[DFT-r2SCAN] Au4CaInMg2 (R-3m, #166): ε″ (interband, 0.5 eV) = 57, ε″ (interband, 0.75 eV) = 52, ε″ (interband, 1 eV) = 55, ε″ (interband, 1.25 eV) = 38, ε″ (interband, 1.5 eV) = 21, ε″ (interband, 2 eV) = 19
[DFT-r2SCAN] CoNi3P2 (Ibam, #72): ε″ (interband, 3 eV) = 12, ε″ (interband, 5 eV) = 6.6